PET-OMat-S+D3(BJ) (machine-learned potential) gives a sheet of PTeAsSe2 (Cm) (1 layer) a formation energy of 0.09 eV/atom.

PET-OMat-S (machine-learned potential) gives TaWN<sub>2</sub> (Imm2) a volume of 10.7 Å³/atom.

DFT-LDA predicts that Sc substituting for Sn in Ba2SnTiO6 (Fm-3m) (1 in 4) has a theoretical widest gap near the Fermi level of 2.713 eV and a theoretical gap between filled and empty levels of 0.000 eV.

PET-OMat-S (machine-learned potential) gives a (11-20) slab of L11 NiCu (7.5 Å slab) a surface energy of 2.15 J/m2.

GGA-PBE predicts that a (11-20) slab of O3-NaTiO<sub>2</sub> (R-3m) (4.5 Å slab) has a density of states within about 0.2 eV of the Fermi level of 0.171 states/eV per atom.

PET-MAD-S 1.6 (machine-learned potential) predicts that SnSeS (Imma) has a bulk modulus of 43 GPa.

WC gives Ni<sub>4</sub>GeSi<sub>3</sub> (Pmm2) a theoretical band gap of 0.00 eV.

PET-MAD-S 1.6 (machine-learned potential) gives BiSbSeTe<sub>2</sub> (R3m) (remark: doubtful: it includes the strain energy of another functional's geometry) a formation energy of -0.27 eV/atom.

GGA-PBEsol gives Bi substituting for Mg in MgZn3O4 (Amm2) (1 in 4) a lattice constant a of 3.303 Å, a lattice constant b of 7.798 Å, a lattice constant c of 7.943 Å, a mean distance from the doped site to its 4 nearest neighbours of 2.243 Å and a change in volume per atom of 3.175 %.

MACE-MPA-0 (machine-learned potential) predicts that KNiFeAs<sub>2</sub> (I-4m2) has a shear modulus (Hill average) of 20.04 GPa, a Young's modulus (Hill average) of 51.85 GPa, an elastic constant C11 of 79.87 GPa, an elastic constant C12 of 32.37 GPa, an elastic constant C13 of 31.63 GPa and an elastic constant C33 of 44.24 GPa.

PW91 predicts that SiAl<sub>2</sub> (P-3m1) has a volume of 15.8 Å³/atom.

revTPSS gives a (010) slab of Ge<sub>5</sub>SSe<sub>2</sub>Te<sub>2</sub> (Cm) (6.0 Å slab) (remark: doubtful: the cell's symmetry or starting geometry may have kept it from a lower structure) an ionization potential of 4.81 eV.